## additional Ti atom in organosilicate glass (SiCOH) with a 25% fraction of CH2 bridging groups, total charge 0, sample mean over the set of cells
DD-PBE0 on r²SCAN geometries results
remark: not checked against measurements; the glass is a bond-switching model; an electronic state is unsure; a lower path may be missing
energy barrier to migrate 10 Å from the most stable site: 2.75 eV